AuPtSn2Sr, film with its surfaces parallel to the (100) planes, thickness ≈ 9 Å, indices referred to the ordered cell, Pb substituted for the outermost Sn
functional: WC
remark: doubtful
average DOS within approximately ±0.2 eV of the Fermi level: 0.484 states/eV per atom

CdHg3SSe3 [Amm2]
functional: SCAN+rVV10
ΔHf: -0.31 eV/atom

As2Au2Cs2KNa [Pm, monoclinic]
functional: AM05
remark: doubtful: it includes the strain energy of another functional's geometry
ΔHf: -0.47 eV/atom

Ba7SrPb2Te10 [Amm2]
functional: r²SCAN
directionally averaged hole effective mass (harmonic mean): 0.476 m_e

LaPRh [I41md, tetragonal]
functional: r²SCAN
ΔHf: -1.40 eV/atom

BrEu2H3 [P-3m1, trigonal], (11-20)-oriented surface, film thickness 5.9 Å
functional: SevenNet-l3i5+D3(BJ) (machine-learned potential)
specific surface energy: 0.65 J/m2

Al4Ga3InN8 [P1, triclinic], neutral indium interstitial, calculated in a cell of 32 atoms
functional: PBEsol
remark: doubtful
net spin magnetic moment per cell: 0.079 Bohr magnetons
maximum spin magnetic moment on a single atom: 0.007 Bohr magnetons

MgV2P2O10 [C2/m], Fe substituting for V, 1 in 6
functional: r²SCAN
net spin magnetic moment per cell: 9 Bohr magnetons
maximum spin magnetic moment on a single atom: 3.289 Bohr magnetons